DFT results

Hf2VTe6 [P-1] was studied in HISS, where its highest spin magnetic moment among all atomic sites equals 2.115 Bohr magnetons. FeSr₂O₃F [I4mm] was studied in r2SCAN+rVV10, where its highest spin magnetic moment among all atomic sites equals 3.780 Bohr magnetons. Within HSE06 hybrid DFT, MnLiCl₃ [R3̄] is found to have a highest spin magnetic moment among all atomic sites of 4.575 Bohr magnetons. Within HSE06 hybrid DFT, a neutral vacancy on the Ga sublattice (next to 3 As and 1 Sb) in Ga₆P₂AsSb₃ [P3m1] (36-atom simulation cell) is found to have a highest spin magnetic moment among all atomic sites of 0.110 Bohr magnetons.